Calculated properties

Calculations on monoclinic VTa5C6 (C2/m) with r2SCAN yield a calculated band gap of 0.00 eV.

Calculations on tetragonal AlCu3Se4 (I-42m) with HSE06 yield a calculated band gap of 0.00 eV.

Calculations on orthorhombic AlPr2Te (Cmcm) with HSE06 (remark: 4f levels left out) yield a calculated band gap of 0.00 eV.

With r2SCANh, we obtain for Sr15MgGe16O48 (Cm) a calculated band gap of 2.19 eV.

Calculations on orthorhombic La2Ca2O5 (Cmce) with HSE06 yield a calculated band gap of 4.98 eV.

Calculations on BaC4O4 (I4/mcm) with HSE06 yield a calculated band gap of 4.14 eV.

Calculations on orthorhombic Ga2PdHo (Cmcm) with r2SCAN (remark: 4f levels left out) yield a calculated band gap of 0.00 eV.

With GW (G0W0@r2SCAN), we obtain for triclinic Mo3Li2S4 (P1) (start: r²SCAN) a calculated band gap of 2.00 eV.